Simulation summary

| crystal | space group | system | method | remark | result |
|---|---|---|---|---|---|
| Zn5S2SeTe2 | R3m | +1.5% uniaxial strain along [1-100], other dimensions held | HSE06 | without LO-TO splitting | maximum zone-center phonon frequency (no LO-TO splitting) 322 1/cm |
| IrRh7 | Fm-3m | - | MS0 | - | average DOS within approximately ±0.2 eV of the Fermi level 1.151 states/eV per atom |
| Ba3As2 (barium arsenide) | P-3m1 | - | PBEsol | - | heat of formation -1.1 eV per atom |
| YBiSbInO6 | R3 | at 2 GPa | PBEsol | without LO-TO splitting | maximum zone-center phonon frequency (no LO-TO splitting) 622 1/cm |
| HfZn3Mg3O8 | C2/m | - | PBEsol | - | K0 140 GPa |
| AlGa2AgLa | I-4m2 | - | r²SCAN | without LO-TO splitting | maximum zone-center phonon frequency (no LO-TO splitting) 264 1/cm |
| Mo2Al | Fmmm | - | PET-MAD-S 1.6 (machine-learned potential) | - | K0 185 GPa |
| AlInO3 | R3m | - | PET-OMat-S (machine-learned potential) | without LO-TO splitting | maximum zone-center phonon frequency (no LO-TO splitting) 634 1/cm |
| CdAlSbSe | R3m | on the lattice of CdAlSbS | PBEsol | without LO-TO splitting | maximum zone-center phonon frequency (no LO-TO splitting) 360 1/cm |
| Al2NiHf6 | P-62m | - | BEEF-vdW | - | heat of formation -0.3 eV per atom |
| Al3P2Sb | I-4m2 | - | HSE06 | - | calculated minimum direct band gap 1.851 eV |
| Zn2SiS4 | Fd-3m | - | r²SCAN | - | conduction-band effective mass 0.20 m_0 |